Calculated properties

formula  case  method  result
the intermediate in the aqueous cleavage of the Ge-O bond of GeH3-OH by OH⁻  3 further explicit waters, etchant at 1 mol/L, associative path; at this point: adduct  B3LYP-D4/C-PCM  Ge–O_LG distance (LG: leaving group) 2.041 Å
first intermediate in the aqueous oxidation of the Ge-Si bond of Ge(SiH3)F2-SiH3 (a cluster model of SiGe) by HO2⁻  3 further explicit waters, etchant at 1 mol/L, multistep oxidation; at this point: adduct  B3LYP-D4/C-PCM  Ge–O bond distance (new bond) 2.229 Å; angle subtended at the central atom by the added group and the leaving group 87 deg
third intermediate in the aqueous cleavage of the Ge-O bond of Ge(OH)F2-OSiH3 (a cluster model of SiGe's oxide) by H3PO4  3 further explicit waters, etchant at 1 mol/L, associative path; at this point: adduct  B3LYP-D4/C-PCM  Ge–O_LG distance (LG: leaving group) 1.973 Å